Calculated properties

[PBEsol on HSE06 geometries] β-trisilicon tetranitride, Al(Si)–V(N) center, charge +1, spin 1/2, on the N site with 3 Si at a mean 1.73 Å, about Cs symmetry, nucleus: Si with 4 N at 1.72 to 1.76 Å, 2.97 Å from the atom with the most spin, mean of 2 alike (remark: this charge is never the stable one): spin density integrated over the atom's Voronoi cell = 0.004 electrons
[HSE06 on r2SCAN geometries] amorphous-phase InGaZnO4, Zn atom (bonded to 4 O; 2.60 Å from the defect) at interstitial H (charge +1; as a hydroxyl; nearest metals Ga at 2.4 Å, Zn at 2.6 Å, Ga at 2.6 Å, Ga at 3.1 Å and Zn at 3.1 Å) (remark: such values missed their lab check; a learned potential made the glass): QCC C_Q for Zn-67 = 23.4 MHz